Calculated properties

PBEsol run on Ge7STe6 [R-3m] finished: volume = 24.7 Å³ per atom
r2SCAN0+SOC run on rhombohedral Fe3Ti2P2 [R3m, No. 160] finished: volume = 11.5 Å³ per atom